Computed values

Q: What does PBEsol give for the band of the bend of SiH bonded to two Cl and O (mixed with the skeletal bend at SiH bonded to two Cl and O; the higher in wavenumber of 2 such; one mode per cell) at the reacting site before the step O-SiHCl2* + H2O → O-SiHCl(OH)* + HCl (earlier: SiHCl3 binds at O-H and loses Cl as HCl) on amorphous SiO2 with 4.1 OH per nm² (1.5 nm² cell) (remark: not checked against measurements; one small patch, and a learned potential made the glass; rough, from few k-points)?
A: The IR intensity per cell summed over both in-plane directions is 190 km/mol.